## Ag2GeHgS3Te [#1], gap: own, wavelength: 2000, thickness: 500
r²SCAN with independent particles and r²SCANh's gap, at 2000 nm results
refractive index n at 2000 nm (below the direct band gap): 2.83
birefringence at 2000 nm (if below the direct band gap): 0.185